Task: estimate the r²SCAN ΔSCF on r²SCAN+rVV10 geometries result for a surface Al atom (bonded to 3 O, and to C of the adsorbate; 0.1 Å below the adsorbate-free surface's top heavy atom) beside reacted ZnEt2 (split into C2H5Zn (on O) and C2H5 (on Al)) on bare non-crystalline Al2O3 (coverage 0.90 × 10¹⁴ cm⁻²) (remark: its lab check passed, but had no case like this; one small patch, and a learned potential made the glass; other products may be lower).
Answer: XPS chemical shift of Al 2p3/2 from the substrate component -0.93 eV, Al 2p3/2 CLS in the initial-state approximation, relative to the substrate peak -0.97 eV and screening component of the substrate-referenced aluminum 2p3/2 binding-energy shift 0.04 eV